Mg1 Se4 W1 [P2/c, no. 13] by hybrid DFT (HSE06) → calculated energy band gap 0.00 eV
Hf1 N1 Zr2 [Cmc21, no. 36] by DFT (LDA) (remark: doubtful: it includes the strain energy of another functional's geometry) → ΔHf -1.23 eV/atom
Ta7Co [Im-3m] by optB86b-vdW → bulk modulus B 206 GPa
B20 CrGe [P213, no. 198] by PET-OMat-S (machine-learned potential) → volume 14.0 Å^3/atom
Al1 Ca4 Ni4 [C2/m, no. 12], (010) plane strained biaxially by +1.5% by DFT (r2SCAN) → volume 20.8 Å^3/atom
NiAu2In3 [P3m1] by v2-sregTM → DOS near EF (about ±0.2 eV) 0.383 states/eV per atom
Co6Fe3Al2In [Immm], -1.5% uniaxial strain along [100] by PBEsol+DMFT → calculated energy band gap 0.00 eV
RaO [P63/mmc] by DFT (r2SCAN) → volume 22.7 Å^3/atom